{"compound": "w-BN", "space_group": "P6₃mc, #186", "system": "neutral boron self-interstitial (Bᵢ), N-rich limit, 48-atom supercell", "method": "DFT (r2SCAN)", "formation enthalpy [eV]": 14.63}
{"compound": "Ga₆AsSb₅", "space_group": "P3m1, #156", "system": "neutral vacant antimony site (VSb) (site 1 of 5), pure-element reservoirs, 36-atom supercell", "method": "DFT (LDA)", "remark": "doubtful", "formation enthalpy [eV]": 2.61}
{"compound": "Hf₄CN₂", "space_group": "I4̄m2, #119", "system": "neutral vacant hafnium site (VHf) (5-fold site), pure-element reservoirs, 35-atom supercell", "method": "r2SCAN+rVV10", "remark": "doubtful: it includes the strain energy of another functional's geometry", "formation enthalpy [eV]": 4.59}
{"compound": "Se", "space_group": "P3121", "system": "neutral H interstitial, under -1% of biaxial strain in the (0001) plane, 27-atom cell, from the pure elements", "method": "PBE+D3(BJ)", "remark": "doubtful", "formation enthalpy [eV]": 0.62}